Calculated properties

| Compound | Symmetry | Functional | Computed E$_{g}$ [eV] |
|---|---|---|---|
| C$_{8}$H$_{14}$O$_{6}$S$_{2}$ | P$\bar{1}$, triclinic | HSE06+D3 | 6.15 |